{"compound": "TaIr", "space_group": "P4/mmm", "method": "r²SCAN+rVV10", "net spin moment [μ_B/atom]": 0.00}
{"compound": "NaLa2Nb6W3Te3O36", "space_group": "P-3m1", "method": "PBEsol", "net spin moment [μ_B/atom]": 0.00}